compound & space group & case & theory & energy relative to the unstrained cell [meV/atom] & mean in-plane stress, positive in tension [GPa] \\
\hline
Hg$_{2}$Zn$_{5}$S$_{6}$Te & R3m & -1% biaxial strain in the (0001) plane & Stillinger-Weber (force field) & 2.468 & -1.762 \\